wurtzite AlN (space group P63mc), Ir on Al's site by r2SCAN with HSE06 band edges (remark: spin-orbit coupling matters here, and is left out; less sure for a partly filled d or f shell; a charge may not be stable; an unsure finite-size correction; the host's gap may be too narrow) -> (3-/4-) CTL above the VBM 5.55 eV, (3-/4-) CTL below the CBM 0.04 eV
reaction Ti(N(CH3)2)3(Cp)* → Ti(N(CH3)2)3* + (Cp)* on Si-terminated TiSi(210) (axes b < c < a) by RPBE//rev-vdW-DF2 (remark: the reactant is unbound in this method, so this means little) -> barrier height from the adsorbed reactant to the transition state 1.24 eV
amorphous TiO2 film surface with an areal OH density of 4.1/nm², reaction O-[C4H12NSi]* + MoCl5 → O-MoCl4* + [C4H12NSi]Cl* at a full inhibitor layer of bis(dimethylamino)dimethylsilane (bound by SiMe2(NMe2)2 + H* → SiC4H12N* + C2H7N; 2.0 per nm²), supercell area of 1.46 nm² by rev-vdW-DF2//r2SCAN+rVV10 (remark: not checked against measurements; one patch of a glass that a learned potential made; the adsorbed precursor is ionized, so this holds only at about one per cell) -> activation energy from the adsorbed state 1.05 eV
m-hafnium dioxide, N in an interstitial position (N_i), spin state with total moment 1 μB for defect charge -2 and 0 μB for defect charge -3 by DD-r2SCAN + one-dimensional multiphonon theory with HSE06 coupling (remark: one charge is never the lowest (negative U); the same atoms are lower as another defect; the carrier changes its orbital on the way; the host also self-traps holes; from an extrapolated curve; other routes probably dominate; such values missed their lab check badly, and real capture can be far faster) -> direct multiphonon-emission cross section for valence-band hole capture at room temperature, q = -3 5.6e-21 cm²